Computed values

formula & system & theory & remark & result \\
\hline
Ge(110)-H surface & reaction SiH3(g) + H* → SiH4(g) (abstraction by a radical) at a surface Ge atom, in-plane supercell area 1.36 nm² & r2SCAN+rVV10 & not checked against measurements; the surface has already gained unpaired spins & pre-reaction adsorption energy, negative when bound -0.16 eV \\
H-passivated Si(100)-(2×1), each dimer atom bonded to one H & reaction Si-H* + Mo(NtBu)2(NMe2)2 → Si-Mo(NtBu)2(NMe2)* + HNMe2 (ligand exchange on a hydrogen-ended surface), in-plane supercell area 1.18 nm² & HSE06-D3(BJ)//r2SCAN+rVV10 & not checked against measurements & pre-reaction adsorption energy, negative when bound -0.92 eV; reaction energy after desorption of the gaseous product, relative to the separated reactants -0.85 eV \\
α-quartz SiO2(0001) with 9.7 geminal silanols per nm² & etch step (*O)2SiCl2 + HF(g) → (*O)SiCl2F + *OH (HF breaking the Si-O back bond), 1.44 nm² cell & RPBE//r2SCAN+rVV10 & not checked against measurements & initial-state adsorption energy E$_{ad}$ (negative for binding) -0.15 eV; ΔE$_{rxn}$ from isolated reactants to product 0.35 eV; reaction energy at the most favourable site found (product relative to separated reactants) -0.22 eV \\
HfF$_4$(100) slab with one more HfF$_4$ unit & ligand transfer F* + SiCl4 → Cl* + SiFCl3, which hands Cl to the added Hf atom (originally bonded to 6 F), 1.52 nm² slab cell & HSE06-D3(BJ)//r2SCAN+rVV10 & not checked against measurements & binding energy of the reactant on the surface before reaction (negative if bound) -0.56 eV; ΔE$_r$ from isolated reactants to desorbed products -0.09 eV; energy change from the separated reactants to the products as adsorbed, desorption not included -0.75 eV; reaction energy of the product desorption step 0.65 eV; energy change of reaction at infinite separation of reactants and products, using the lowest-energy form of the surface found -0.26 eV \\
otherwise H-covered Si(110) & reaction PH3(g) → PH2* + H* (dissociative adsorption) at two bonded surface atoms (bare Ge and bare Ge), 1.25 nm² cell & RPBE//r2SCAN+rVV10 & not checked against measurements & pre-reaction adsorption energy, negative when bound -0.22 eV; energy of reaction, from isolated reactants to product -0.91 eV \\
pristine anatase TiO$_2$(001) & etch step *TiF + HF(g) → *TiF-F + H (on 1 OH) (HF splitting its H-F bond; once the site has reacted with 1 HF), 1.28 nm² slab cell & rev-vdW-DF2//r2SCAN+rVV10 & not checked against measurements & binding energy of the reactant on the surface before reaction (negative if bound) -0.60 eV; reaction energy referenced to the separated reactants -0.79 eV \\
α-AlF$_3$(01-12) with an added AlF$_3$ monomer & ligand transfer F* + Al(CH3)3 → CH3* + AlF(CH3)2, which hands CH3 to the added Al atom (originally bonded to 5 F), 1.92 nm² slab cell & RPBE//r2SCAN+rVV10 & not checked against measurements & binding energy of the reactant on the surface before reaction (negative if bound) -0.58 eV; ΔE$_r$ from isolated reactants to desorbed products -0.36 eV; energy change from the separated reactants to the products as adsorbed, desorption not included -1.32 eV; reaction energy of the product desorption step 0.96 eV \\
CaF2(111) & ligand transfer F* + SiCl4 → Cl* + SiFCl3, which hands Cl to a top Ca atom (originally bonded to 7 F), 1.52 nm² cell & rev-vdW-DF2//r2SCAN+rVV10 & not checked against measurements & binding energy of the reactant on the surface before reaction (negative if bound) -0.28 eV; ΔE$_r$ from isolated reactants to desorbed products -0.59 eV; energy change from the separated reactants to the products as adsorbed, desorption not included -0.88 eV; reaction energy of the product desorption step 0.30 eV \\
bilayer-stepped 4H-SiC(000-1), otherwise H-saturated & reaction SiHCl3(g) → SiCl3* + H* (dissociative adsorption; SiCl3 goes to the C atom and H to the Si atom) at an atom of a step's edge and a top atom bonded to it (bare Si and bare C), in-plane supercell area 2.62 nm² & HSE06-D3(BJ)//r2SCAN+rVV10 & not checked against measurements & pre-reaction adsorption energy, negative when bound -0.69 eV; energy of reaction, from isolated reactants to product -3.50 eV \\
aminated monoclinic HfO$_2$(001), with 3.8 bridging NH$_2$ and 3.8 bridging OH per nm² & etch step *Hf + *NH2 + HF(g) → *Hf-F + NH3(g) (HF turning NH2 into NH3), 1.06 nm² slab cell & ωB97M-V//r2SCAN+rVV10 & not checked against measurements; the surface is metastable, as it has a lower form & binding energy of the reactant on the surface before reaction (negative if bound) -0.37 eV; ΔE$_r$ from isolated reactants to desorbed products -0.22 eV; lowest reaction energy found among the sites, separated reactants to separated products -1.06 eV; energy change from the separated reactants to the products as adsorbed, desorption not included -1.48 eV \\
pristine (111) facet of bixbyite-phase In$_2$O$_3$ & etch step CH3F(g) → CH3 (on 1 O) + F (on 2 In) (CH3F breaking its C-F bond), A$_{cell}$ = 1.78 nm² & HSE06-D3(BJ)//r2SCAN+rVV10 & not checked against measurements & initial-state adsorption energy E$_{ad}$ (negative for binding) -0.57 eV; ΔE$_{rxn}$ from isolated reactants to product -2.04 eV \\
hydroxylated α-Al2O3(0001), with 5.1 terminal OH and 5.1 bridging OH per nm² & reaction O-H* + SiMe3(NMe2) → O-SiMe3* + HNMe2 (first ligand exchange), in-plane supercell area 1.37 nm² & r2SCAN+rVV10 & not checked against measurements & pre-reaction adsorption energy, negative when bound -0.70 eV; reaction energy after desorption of the gaseous product, relative to the separated reactants -0.99 eV; E$_{rxn}$ with the gaseous product still adsorbed, relative to the separated reactants -1.33 eV; E$_{des}$ (product) 0.34 eV \\